| Compound | Symmetry | Case | expt. | Theory | Remark | Theoretical band gap [eV] |
|---|---|---|---|---|---|---|
| In3GaAl4Sb8 | Pm | - | - | DFT (r2SCAN) | - | 0.6 |
| Ge1 Nb1(001) surface | P213 | t_film = 12.7 Å | - | OFR2 | - | 0.0 |
| Ag3 Au1 Ba3 | - | (100) film, approximately 11 Å thick, indexed in the ordered unit cell, with Zn on the outermost Ag sites | - | HISS+SOC | - | 0.0 |
| Ru1 Si3 Sr1(100) surface | I4mm | t_film = 4.2 Å | - | HSEsol | - | 0.0 |
| SrCaAg2 | - | (110) film, about 11 Å thick, with Mg for the outermost Ca | - | DFT (r2SCAN) | - | 0.0 |
| MgAgInSe3 | Cm | (010) surface, 8.5 Å film | - | HSE12s | - | 2.5 |
| Ruddlesden-Popper barium orthostannate(100) surface | I4/mmm | t_film = 8.3 Å | - | MS1 | - | 2.6 |
| Li1 Se2 Tl1 Zn1(110) surface | C2/m | t_film = 11.6 Å | - | hybrid DFT (HSE06) | - | 2.4 |
| Al1 Au4 Y5(110) surface | P4/mmm | t_film = 7.5 Å | - | DFT (LDA) | - | 0.0 |
| Co1 Ni1 Ti1 Zn1(110) surface | F-43m | t_film = 6.1 Å | - | hybrid DFT (HSE06) | - | 0.0 |
| N1 Ta1 W1(100) surface | P4/nmm | t_film = 9.2 Å | - | DFT (r2SCAN) | - | 0.0 |
| Sn2 Ta1(0001) surface | P6422 | t_film = 9.8 Å | - | hybrid DFT (HSE06) | - | 0.0 |
| Ca1 Sb1 Sr1(100) surface | I4/mmm | t_film = 12.1 Å | - | r²SCAN+D3(BJ)+SOC | doubtful: a missing or small moment may come from starting with too little spin, or none | 0.0 |
| Ba1 N3 Sr2 Ta1 | Amm2 | - | - | DFT-PBEsol | - | 0.8 |
| Mo1 Rh2(001) surface | Pnma | t_film = 12.3 Å | bulk Mo1 Rh2 (ε, hexagonal, P63/mmc): band gap = 0 eV (a metal, no gap) | DFT-PBEsol | - | 0.0 |
| As1 Ru2 S2 Sb1 | P21 | - | - | LC-ωPBE | - | 6.4 |
| Ag1 Ba1 Mg1(100) surface | I4/mmm | t_film = 4.7 Å | - | N12 | - | 0.0 |
| MoCoP | Pnma | (100) surface, 5.7 Å film | - | HISS | - | 0.0 |
| Au1 Bi1 O2 | - | (001) film, approximately 12 Å thick, indexed in the ordered unit cell, with Sb on the outermost Bi sites | - | HISS | - | 2.6 |
| Mn1 Ni1 Se4 | C2/m | - | - | GAM | - | 0.0 |
| In1 Zn5 Zr6(001) surface | Immm | t_film = 13.1 Å | - | r²SCAN+SOC | - | 0.0 |
| Ba1 Ca1 O6 Sr1 Tc1 | I-4 | - | - | hybrid DFT (HSE06) | - | 0.0 |
| C1 N3 Nb3 W1 | P3m1 | - | - | BEEF-vdW | - | 0.0 |
| Ta8 Zn1(110) surface | I4/mmm | t_film = 13.6 Å | - | DFT (r2SCAN) | - | 0.0 |
| Li2 Na2 O4 Pt1 | Cm | - | - | hybrid DFT (HSE06) | doubtful: a missing or small moment may come from starting with too little spin, or none | 0.9 |
| Pd4As | P-421c | (001) surface, 5.7 Å film | - | HSEsol | - | 0.0 |
| Cu1 Mo4 Nb5 | P4/mmm | - | - | HSE12s | - | 0.0 |
| TiTa2Ge6 | - | (001) film, about 14 Å thick ({0001} on the underlying hexagonal axes), with Mo for the outermost Ta | - | hybrid DFT (HSE06) | - | 0.0 |
| Nb1 Rh1 | Pmma | - | Nb1 Rh1 (phase not stated): band gap = 0 eV (a metal, no gap) | HSEsol | - | 0.0 |
| F8 Mg1 Sb2 | C2/m | sheet, 2-layer stack | - | N12-SX | - | 6.4 |
| Pb4 Se5 Sr1 | Immm | - | - | SCAN+rVV10 | - | 1.1 |
| Pb5 Se2 Te3(100) surface | I4/mmm | t_film = 4.5 Å | - | hybrid DFT (HSE06) | - | 1.8 |